elementary step *N(CH3)2 + *NH3 → *HN(CH3)2 + *NH2 on the Mo(321) surface / RPBE//rev-vdW-DF2 / activation barrier with respect to the separately adsorbed reactants 0.99 eV
cyclo-C(CH3)CH2CH2CHCH adsorbed on Ir(211) / RPBE//rev-vdW-DF2 (remark: the same calculation in rev-vdW-DF2 missed its lab check) / E_form using CH4 gas and H2 gas as references 5.15 eV
α-cristobalite SiO2(101) with 4.9 ≡Si-OH per nm² (one OH per surface Si bearing it), etch step (*CH2)(*O)2SiF + HF(g) → (*O)2SiF2 + *CH3 (HF breaking the Si-C back bond; CH2 in place of one of the site's O neighbours), 1.63 nm^2 surface supercell / HSE06-D3(BJ)//r2SCAN+rVV10 (remark: not checked against measurements) / adsorption energy before reaction (negative if bound) -0.68 eV / E(product) − E(separated reactants) -0.41 eV
InGaZnO4 quenched into the amorphous state at 270 K ps⁻¹, O atom (bonded to 1 In and 2 Zn; 2.90 Å from the defect) at an O vacancy holding one H (charge -1; as H on metal; the missing O was bonded to 1 In, 1 Ga and 2 Zn; nearest metals Ga at 1.9 Å, Zn at 2.1 Å, In at 2.3 Å, Ga at 2.4 Å and Zn at 2.5 Å) / r²SCAN (remark: not checked against measurements; a learned potential made the glass; metals trap two of the electrons, and in HSE06 such forms are almost never as stable as charge +1; without the cell's charged background, about 0.2 eV higher per unit of positive charge; with the core hole its sign may differ) / initial-state O 1s core-level binding energy shift relative to the O average in the defect-free film -0.25 eV / initial-state O 1s core-level shift (CLS) from the same atom's binding energy in the pristine structure 0.29 eV
polar orthorhombic (Pca21) HfO2 with Gd on 3.12% of the cation sites and Ta on 3.12% of the cation sites, stress-free, one quasi-random Hf30GdTaO64 cell, uniform polarization reversal with the polar and spacer layers swapping roles / r²SCAN (remark: not checked against measurements; another path to the same state is lower) / switching barrier Eb 57.6 meV per formula unit
diamond cubic Si in Fd-3m, C on Si's site next to In on Si's site, in its lowest form at each charge / r²SCAN / minimum principal component of the elastic dipole tensor for q = 0 (positive = expansive) -13.0 eV / intermediate eigenvalue of the elastic dipole tensor in charge state 0 (positive for lattice expansion) -6.1 eV / highest principal component of the elastic dipole tensor, P_max (charge state 0, positive for expansion of the host) -2.8 eV
ferroelectric orthorhombic HfO2, Ta_Hf–C_O complex, charge -1, at a 4-fold site of O, C1 symmetry, local vibrational mode: the only one, mainly a stretch of Ta-C / RPBE at r2SCAN's lattice (remark: its lab check passed, but had no case like this) / ν_harm 934 cm⁻¹
Si0.5Ge0.5(100)-2×1 with 1 ML of H (one on every dimer atom), surface Si atom (bonded to H and 2 Si, and to C of the adsorbate; 0.1 Å below the adsorbate-free surface's top heavy atom) beside reacted InMe3 (split into CH3In (on Ge) and 2 × CH3 (on Si)), coverage 0.82 × 10¹⁴ cm⁻² / r2SCAN on r2SCAN+rVV10 geometries (remark: one random arrangement of the alloy; other products may be lower) / Q_Bader of Si (ground state) 1.28 e / final-state partial charge on Si from Bader analysis, including the charge of the core hole 0.01 e
2H-WSe2 in No. 194, H_i–H_i complex, 2H polytype, at the measured lattice, charge 0, atom: Se with 3 W at 2.50 to 2.52 Å, 2.2 Å from the defect / HSE06 ΔSCF on r2SCAN geometries (remark: such values missed their lab check, which had only other elements) / binding-energy shift of the Se 3d photoemission peak from its position in the defect-free material 0.05 eV
dissociative electron attachment to gas-phase CF3CF2CH3 giving CH3CF2CF2⁻ (a weakly bound complex of fragments) + F, parent molecule: 1,1,1,2,2-pentafluoropropane / PBE0-D3(BJ)//ωB97X-D3(BJ) (remark: not checked against measurements) / thermodynamic threshold energy at 0 K 3.80 eV
elementary step *Al(CH3)3 + *RuCl4 → *Al(CH3)3Cl + *RuCl3 on the Ru(0001) surface / optB88-vdW//rev-vdW-DF2 (remark: the same calculation in rev-vdW-DF2 missed its lab check; only an estimate, as no saddle converged) / activation barrier with respect to the separately adsorbed reactants 0.21 eV
alpha-Al2O3 in R-3c, C on Al's site / HSE (remark: this charge state isn't settled) / dNN(C–O) at q = +1 1.30 angstrom / magnitude of the C displacement from its lattice site for defect charge +1 0.83 angstrom / dNN(C–O) at q = 0 1.40 angstrom / magnitude of the C displacement from its lattice site for defect charge 0 0.64 angstrom / dNN(C–O) at q = -2 1.17 angstrom / magnitude of the C displacement from its lattice site for defect charge -2 1.72 angstrom
amorphous ternary oxide containing indium and gallium in a mole ratio of 3 to 1, In atom (bonded to 6 O; 3.14 Å from the defect) at interstitial H (charge +1; as a hydroxyl; nearest metals Ga at 2.3 Å, In at 2.6 Å, In at 2.8 Å, In at 3.0 Å and In at 3.0 Å) / r²SCAN (remark: such values missed their lab check, which had only other elements; a learned potential made the glass) / ¹¹⁵In C_Q 258 MHz / electric-field-gradient (EFG) asymmetry η 0.38
4H-SiC in P63mc, Fe on C's site, 4H polytype, quasi-cubic (k) C site, charge +2, 2 unpaired electrons, Fe relaxed off the site, no free-carrier scattering, averaged over directions / PBEsol (partly with r2SCAN force constants) + T-matrix and Boltzmann transport (remark: the same calculation in r2SCAN missed its lab check on dopants that give free carriers; the defect's scattering is probably a little low; leaves out scattering by the defect's spin or reorientation; may not be converged in the phonon mesh; rough, as it's largely extrapolated to long waves; from a small supercell, whose images affect the defect strongly; rough, as it relaxed to another structure than r2SCAN's; that move may be an artifact of one k-point; sensitive to a small gap between the defect's levels) / lattice thermal conductivity at 300 K for a defect concentration of 1 × 10²¹ cm⁻³ 41.6 W/m·K
gaseous SiO2, name: silicon dioxide / CCSD(T)//ωB97X-D3(BJ) (remark: not checked against measurements) / electron affinity at the fixed neutral geometry 1.44 eV / electron affinity E(optimized neutral) − E(optimized anion) 2.00 eV / vertical detachment energy (VDE) of the anion 2.70 eV
gas-phase dissociative ionization e⁻ + tBu → Me2C=CH2⁺ + H + 2 e⁻, parent molecule: tert-butyl radical / PBE0-D3(BJ)//ωB97X-D3(BJ) (remark: not checked against measurements) / thermodynamic threshold energy at 0 K 10.48 eV
AlCl3 adsorbed on the (0001) face of β-Si3N4 carrying 6.0 × 10¹⁴ cm⁻² OH and 6.0 × 10¹⁴ cm⁻² NH, coverage 0.67 × 10¹⁴ cm⁻², molecular state / r2SCAN+rVV10 (remark: not checked against measurements; the surface is metastable, as it has a lower form; a bond of the surface opens) / energy of adsorption from half an isolated Al2Cl6 molecule -1.50 eV
an isolated pair of neutral Cr and La atoms, lowest electronic state found, relative to the separate atoms / scalar-relativistic Hartree-Fock (remark: not checked against measurements) / E_int at R = 1.3 Å 45.55 eV / E_int at R = 1.4 Å 30.85 eV / E_int at R = 1.5 Å 21.39 eV / E_int at R = 1.6 Å 15.13 eV / E_int at R = 1.8 Å 7.687 eV / E_int at R = 2 Å 4.097 eV
Ge-substituted GaN (P63mc, Ga-site dopant fraction 2.08%, dopant density 9.2×10²⁰ cm⁻³), periodically repeated neutral dopants, lattice constants fixed at the undoped r2SCAN values, no SOC / HSE06 on r2SCAN geometries (remark: not checked against measurements) / penetration of the Fermi level into the conduction band 1.179 eV
conversion of Mo(NH)Cl2* and H* to Mo(NH)Cl* and HCl* on the mixed Mo–N termination of β-Mo2N(001) / optB88-vdW//rev-vdW-DF2 (remark: this method puts whole depositions too far uphill) / reaction energy with each species adsorbed separately 1.58 eV
one Ni atom on suspended graphene with a C mono-vacancy under 2% tensile biaxial strain / r2SCAN+rVV10 (remark: not checked against measurements; leaving the opening costs more) / barrier to cross the sheet from its landing position 1.55 eV